## α-cristobalite SiO$_2$(101) with a single-silanol density of 4.9 nm⁻², reaction O-B(OiPr)2* + H2O → O-B(OH)(OiPr)* + iPrOH (co-reactant's ligand exchange; following O-H* + B(OiPr)3 → O-B(OiPr)2* + iPrOH; the grafted B is bonded to one O of the surface), 1.63 nm² cell
rev-vdW-DF2//r2SCAN+rVV10 results
remark: not checked against measurements
energy change on reactant adsorption (adsorbed minus separated): -0.60 eV
reaction energy after byproduct desorption, relative to the separated reactants: 0.56 eV
overall reaction energy at the most favourable site found (isolated reactants → isolated products): 0.17 eV
ΔE (separated reactants → adsorbed products, before desorption): -0.34 eV
desorption energy E$_{des}$ of the gaseous product: 0.90 eV